Calculations on the gas-phase dissociation MoMeCl4⁺ (rearranged) → MoMeCl3⁺ + Cl with ωB97M-V//ωB97X-D3(BJ) (remark: not checked against measurements) yield a dissociation energy at 0 K of 2.57 eV.
With ωB97M-V//ωB97X-D3(BJ), we obtain for the gas-phase dissociation InMe(NH2)⁻ → InMe + NH2⁻ (remark: not checked against measurements; a structure keeps a stray imaginary mode) a dissociation energy at 0 K of 2.45 eV.
With ωB97M-V//ωB97X-D3(BJ), we obtain for the gas-phase dissociation SbH2(SiMe3)⁻ → SbH(SiMe3) + H⁻ (remark: not checked against measurements; the ion is at best metastable) a dissociation energy at 0 K of 1.50 eV.
With ωB97M-V//ωB97X-D3(BJ), we obtain for the gas-phase dissociation AlH3(CO)⁻ → AlH2(CO) + H⁻ (remark: not checked against measurements) a dissociation energy at 0 K of 3.13 eV.
Calculations on the gas-phase dissociation TiF4(OH2)⁺ (in loosely held pieces) → TiF3(OH2)⁺ + F with ωB97M-V//ωB97X-D3(BJ) (remark: not checked against measurements; DFT may falsely share the charge between the ion's pieces) yield a dissociation energy at 0 K of 1.13 eV.
With ωB97M-V//ωB97X-D3(BJ), we obtain for the gas-phase dissociation WOCl4(C2H4)⁺ (rearranged) → WOCl4⁺ + C2H4 (remark: not checked against measurements) a dissociation energy at 0 K of 1.22 eV.
With ωB97M-V//ωB97X-D3(BJ), we obtain for the gas-phase dissociation PhCF3⁺ → C7H5F2 (SMILES F[C](F)c1ccccc1) + F⁺ (parent molecule: trifluoromethylbenzene) (remark: not checked against measurements) a dissociation energy at 0 K of 13.00 eV.
Calculations on WF$_{2}$(NH$_{2}$)⁻(g) → WF(NH$_{2}$)(g) + F⁻(g) with ωB97M-V//ωB97X-D3(BJ) (remark: not checked against measurements; a ground state's spin is unsure) yield a dissociation energy at 0 K of 3.06 eV.
With ωB97M-V//ωB97X-D3(BJ), we obtain for the gas-phase dissociation WOCl4(NHMe2)⁺ (in loosely held pieces) → WOCl4⁺ + HNMe2 (remark: not checked against measurements) a dissociation energy at 0 K of 2.68 eV.
With ωB97M-V//ωB97X-D3(BJ), we obtain for the gas-phase dissociation GeCl2Br⁺ → GeClBr⁺ + Cl (remark: not checked against measurements) a dissociation energy at 0 K of 3.45 eV.
With ωB97M-V//ωB97X-D3(BJ), we obtain for the gas-phase dissociation BCl2(NMe3)⁻ (in loosely held pieces) → BCl(NMe3) + Cl⁻ (remark: not checked against measurements) a dissociation energy at 0 K of 0.93 eV.
With ωB97M-V//ωB97X-D3(BJ), we obtain for the gas-phase dissociation Se(NMe2)(OH)⁺ → Se(NMe2) + OH⁺ (remark: not checked against measurements) a dissociation energy at 0 K of 7.79 eV.
With ωB97M-V//ωB97X-D3(BJ), we obtain for the gas-phase reaction WF⁻ → W⁻ + F (remark: not checked against measurements) a dissociation energy at 0 K of 5.76 eV.
Calculations on the gas-phase dissociation InMe2(NSi2H6)⁺ → InMe(NSi2H6)⁺ + CH3 with ωB97M-V//ωB97X-D3(BJ) (remark: not checked against measurements) yield a dissociation energy at 0 K of 0.84 eV.
Calculations on the gas-phase unimolecular decomposition of the AsO(OH)$_{2}$ cation to As(OH)$_{2}$ + O⁺ with ωB97M-V//ωB97X-D3(BJ) (remark: not checked against measurements) yield a dissociation energy at 0 K of 8.23 eV.
With ωB97M-V//ωB97X-D3(BJ), we obtain for the gas-phase dissociation GeCl3(SMe)⁺ → GeCl3⁺ + SMe (remark: not checked against measurements) a dissociation energy at 0 K of 2.12 eV.